{"compound": "amorphous SiO2 surface with an OH density of 4.1 nm⁻²", "system": "reaction MoF6 → MoF5* + F* at a full inhibitor layer of acetic acid (bound by AcOH + OH* → C2H3O2* + H2O; 3.4 per nm²), less one molecule per cell,, in-plane cell area 1.45 nm², pressure of the gas 10 Pa", "method": "transition-state theory on HSE06-D3(BJ)//r2SCAN+rVV10", "remark": "not checked against measurements; an unconfirmed saddle; one patch of a glass that a learned potential made; the slab has a lower form; with estimated vibrations", "log10 of the rate constant of the reaction from the adsorbed state in s⁻¹ (400 °C)": 3.4}